First-principles data

At the DFT-HSE06 level, Sn3Si2GeN8 [No. 8] shows an effective mass of electrons of 0.28 m_0.

At the r2SCAN+rVV10 level, KTaN2 [No. 122] shows an effective mass of electrons of 0.62 m_0.

According to r2SCAN+D3(BJ)-ATM, Cd2HgSe2Te [No. 8] has an effective mass of electrons of 0.05 m_0.

At the TASK level, hafnium germanate [No. 125] (remark: doubtful) shows an effective mass of electrons of 1.10 m_0.

According to DFT (LDA), CsAlSe2 [No. 15] has an effective mass of electrons of 0.26 m_0.

According to TASK, RbAu3Si [No. 160] (remark: doubtful: the gap is so narrow that the bands may be inverted) has an effective mass of electrons of 0.11 m_0.

According to HISS, zirconium(IV) sulfide [No. 166] has an effective mass of electrons of 0.59 m_0.

At the HISS+SOC level, Bi3GaO6 [No. 14] shows an effective mass of electrons of 0.79 m_0.

At the rev-vdW-DF2 level, Ge6TeSe5 [No. 8] (remark: doubtful) shows an effective mass of electrons of 0.27 m_0.

According to DFT-PBEsol, Zn5Se3Te2 [No. 160] has an effective mass of electrons of 0.08 m_0.

According to DFT-HSE06, KRb3Al4As4O2 [No. 1] has an effective mass of electrons of 0.23 m_0.

According to DFT-PBEsol, RbTlIn2ICl3 [Pm] (remark: doubtful) has an effective mass of electrons of 0.45 m_0.

At the MGGAC level, AgLiCdSiSe2S2 [No. 1] shows an effective mass of electrons of 0.27 m_0.

At the DFT-PBEsol level, InGa3AlP5 [No. 44] shows an effective mass of electrons of 0.27 m_0.

According to DFT-PBEsol, Ag2Al2S3Te [No. 5] has an effective mass of electrons of 0.19 m_0.

At the DFT-PBEsol level, Mg4CdHgZn2Se8 [Pm] shows an effective mass of electrons of 0.11 m_0.

At the DFT-PBEsol level, BeCu2I4 [I-42m] shows an effective mass of electrons of 0.23 m_0.

According to DFT-PBEsol, Fr3Cu3Sb2 [No. 166] has an effective mass of electrons of 0.31 m_0.

According to DFT-PBEsol, TlCdInBr6 [No. 149] has an effective mass of electrons of 0.84 m_0.

According to DFT-r2SCAN, HgSb2SeSCl2 [Cm] has an effective mass of electrons of 0.23 m_0.

At the N12 level, Ga6Te4SeS [No. 8] shows an effective mass of electrons of 0.30 m_0.

At the DFT-r2SCAN level, Sb2S2Te [No. 160] shows an effective mass of electrons of 0.51 m_0.

At the DFT-r2SCAN level, K4AuCuP2 [C2/m] shows an effective mass of electrons of 0.36 m_0.

At the r2SCAN+D3(BJ) level, La2GeI2 [No. 164] shows an effective mass of electrons of 0.38 m_0.